Task: estimate the r2SCAN result for Si at the coincidence interface of Ru(0001) with Si-terminated 3C-SiC(111) (substituting for Ru 1.2 Å from the interface plane, one solute atom per 0.76 nm², matched at 4:3 surface cells, rotated by 30°, SiC strained by 1.4% and 1.4%) (remark: not checked against measurements; an idealized interface, with no sites tried inside the SiC).
Answer: solute segregation energy, referenced to a substitutional site in bulk Ru (negative values favour segregation) -0.37 eV

Task: estimate the HSE06 on r2SCAN geometries result for an H atom (neighbours Zn at 1.75 Å (which has 3 O), In at 1.87 Å (4 O); nearest O at 2.76 and 2.76 Å; H at 2.13 Å) at an O vacancy holding two H (charge +1; as two H on metals; the missing O was bonded to 2 In, 1 Ga and 1 Zn; nearest metals In at 2.1 Å, Zn at 2.2 Å, Ga at 2.3 Å, In at 2.7 Å and Zn at 3.1 Å) in amorphous InGaZnO4 (remark: a learned potential made the glass; the structure isn't a minimum in HSE06; this form is never the stable one in HSE06).
Answer: isotropic part of the ¹H hyperfine tensor 53.5 MHz, principal ¹H hyperfine coupling constant of least magnitude 48.9 MHz, A_mid(¹H) (hyperfine principal value of intermediate magnitude) 49.7 MHz and ¹H hyperfine coupling tensor principal component (largest in magnitude) 62.0 MHz

Q: What does harmonic transition-state theory on RPBE//rev-vdW-DF2 give for the reaction Mo((CH3)3CN)2(N(CH3)2)2* → Mo((CH3)3CN)2(N(CH3)2)* + N(CH3)2* on Si-terminated hexagonal MoSi2(10-11) (remark: the reactant is unbound in this method, so this means little)?
A: The log10 kf(200 °C) in s⁻¹ is 13.0, the log10 kf(300 °C) in s⁻¹ is 13.1 and the log10 kf(400 °C) in s⁻¹ is 13.1.

Task: estimate the PBE0-D3(BJ)/SMD//B3LYP-D4 result for the reaction in water in which the HO2⁻ anion oxidizes the Si–H bond of Si(OH)3-H (3 more waters included explicitly, 1 mol dm⁻³ etchant, oxidation proceeds stepwise) (remark: this method missed its lab check).
Answer: reactant-complex free energy at 25 °C, referenced to the free reactants -15.1 kJ mol⁻¹, Gibbs energy of activation Δ‡G for TS1 measured from the isolated reactants (formation of the Si-O bond, 25 °C) 18.5 kJ mol⁻¹, G_rel of the intermediate (adduct, 25 °C, separated reactants as reference) 6.3 kJ mol⁻¹, Gibbs free energy change from the separate reactants to transition state 2 (O–H bond formation, Si–H and O–O bond rupture, H transfer) at 25 °C 39.3 kJ mol⁻¹ and Gibbs energy ΔG of the post-reactive complex relative to the reactants at infinite separation (25 °C) -448.4 kJ mol⁻¹

Task: estimate the PBEsol result for N at the coincidence heterointerface of Ir(111) on Si-terminated 3C-SiC(111) (solute coverage 1 atom per 0.77 nm², 4:3 coincidence cell, 30° rotation, SiC strained 1.9% and 1.9%) (remark: not checked against measurements; an idealized interface, with no sites tried inside the SiC).
Answer: ΔE_seg for the lowest-energy segregation site, bulk Ir interstitial reference (negative = attractive) -1.72 eV

Q: What does LC-ωPBE-D3(BJ)/SMD//B3LYP-D4 give for Si–N bond cleavage in Si(NH2)3-N(CH3)SiH3 (a cluster model of SiCN) by H3PO4 in aqueous solution (3 added explicit waters, c(etchant) = 1 mol/L, along the associative path) (remark: this method missed its lab check; the change with temperature is unreliable; probably overstates the barrier, as another protonated group would leave first; ωB97M-V's Si-N barriers are far below those from measured etch rates)?
A: The log10 of the per-bond transition state theory rate in s⁻¹ at 80 °C in 1 M etchant is 6.4 and the log10 of the per-bond transition state theory rate in s⁻¹ at 160 °C in 1 M etchant is 7.5.

Q: What does r2SCAN+rVV10 give for the rock-salt polymorph of MgO (I4/mmm phase, (001) film, biaxial strain of -1%) (remark: not checked against measurements)?
A: The O contribution to the valence band maximum is 0.98, the fractional contribution of oxygen to the conduction band edge is 0.51 and the fractional contribution of magnesium to the conduction band edge is 0.49.

Q: What does optB88-vdW//rev-vdW-DF2 give for Rh(111) with adsorbed RhI3 (remark: the same calculation in rev-vdW-DF2 missed its lab check)?
A: The adsorption energy E_ads (negative = bound) is -6.37 eV and the formation energy (reference species: Rh(s), HI(g), H2(g)) is -5.48 eV.

Task: estimate the PBEsol on HSE06 geometries result for a F interstitial defect next to substitutional C in c-Si (charge 0, spin 1/2, about Cs symmetry, nucleus: Si with 1 F at 1.83 Å, 1 C at 1.95 Å and 2 Si at 2.38 to 2.39 Å, with the most spin) (remark: this charge is never the stable one; probably depends on the cell's size).
Answer: atomic spin population (Voronoi partitioning) 0.133 electrons

Q: What does r2SCAN+rVV10 give for one gallium atom on a free-standing graphene sheet with a double-vacancy defect (remark: this method missed its lab check)?
A: The E_ads at the most favorable site, referenced to the isolated atom, positive for binding is 4.71 eV, the ΔETS for atom permeation, referenced to the gas-phase atom is -1.71 eV, the most favorable site energy measured from bulk gallium is -1.68 eV, the energy change on moving one Ga atom from the bulk to the transition state for crossing the sheet is 1.32 eV, the energy of the most strongly bound site measured from the adatom state on the pristine sheet is -3.73 eV and the ETS for penetration vs. adatom on the pristine sheet is -0.73 eV.

Task: estimate the r2SCAN-D4//ωB97X-D3(BJ) result for the gas-phase dissociation RuO2H2 → RuO2H + H (remark: not checked against measurements).
Answer: energy required to break the bond at T = 0 K 3.02 eV

Q: What does r2SCAN + a Boltzmann size-effect model give for CrB-type ScSi ((111) single crystal, in-plane transport perpendicular to [1-10], fully diffuse surface scattering (p = 0)) (remark: not checked against measurements; its bulk resistivity comes from a calculation that missed its lab check)?
A: The ρ(295 K) of a square wire, w = h = 5 nm is 75.5 μΩ·cm, the ρ(295 K) of a square wire, w = h = 10 nm is 51.1 μΩ·cm and the ρ(295 K) of a square wire, w = h = 20 nm is 38.8 μΩ·cm.